Within r²SCAN, Ca2BeGe2O7 in P-42_1m is found to have a m_e* of 0.47 mₑ.
Within r²SCAN+U, MgNiSiO4 in Pnma is found to have a m_e* of 8.20 mₑ.
K2MoF6 in P-3m1 was studied in r²SCAN+U, where its m_e* equals 10.00 mₑ.
Within r²SCAN, NaAmW2O8 in I-4 is found to have a m_e* of 21.00 mₑ.
K2NpBr2Cl4 in C2/m was studied in r²SCAN+rVV10, where its m_e* equals 11.00 mₑ.
KLiFeCl4 in P2_1 was studied in r²SCAN+U+rVV10, where its m_e* equals 9.70 mₑ.
BaCo2(AsO4)2 in P-1 was studied in r²SCAN+U, where its m_e* equals 0.45 mₑ.
Within r²SCAN, SrZr(PO4)2 in C2/m is found to have a m_e* of 2.40 mₑ.
Within r²SCAN, Li2TaSbO6 in R3 is found to have a m_e* of 0.74 mₑ.
TlCrGe2Br8 in P-3 was studied in r²SCAN+U+rVV10, where its m_e* equals 2.30 mₑ.
C28H16N4O2S2 in P-1 was studied in r²SCAN+rVV10, where its m_e* equals 1.30 mₑ.
Bi5O7F in P-1 was studied in r²SCAN+rVV10, where its m_e* equals 1.10 mₑ.
GdTiO3Cl in C2/m was studied in r²SCAN, where its m_e* equals 6.60 mₑ.
HoSF in P4/nmm was studied in r²SCAN, where its m_e* equals 0.38 mₑ.
Within r²SCAN, CsHg4I in F-43m is found to have a m_e* of 0.09 mₑ.
RbNbH2Cl8 in P-1 was studied in r²SCAN+rVV10, where its m_e* equals 5.40 mₑ.
Tl3TeCl in C2/m was studied in r²SCAN+rVV10, where its m_e* equals 0.35 mₑ.
LaHfSbO6 in P312 was studied in r²SCAN, where its m_e* equals 0.58 mₑ.
Ra2Rh3O8 in P-1 was studied in r²SCAN, where its m_e* equals 5.60 mₑ.
Within r²SCAN+rVV10, Cs3Sr2CaBr9 in P-3m1 is found to have a m_e* of 0.37 mₑ.
Within r²SCAN+rVV10, RaSn2O2(OH)2 in P21/m is found to have a m_e* of 0.83 mₑ.
K3AuI2 in Immm was studied in r²SCAN+rVV10, where its m_e* equals 1.10 mₑ.
Within r²SCAN+rVV10, TlAg3ZrTe4 in P-43m is found to have a m_e* of 0.89 mₑ.
matlockite-type CaHCl was studied in r²SCAN, where its m_e* equals 0.67 mₑ.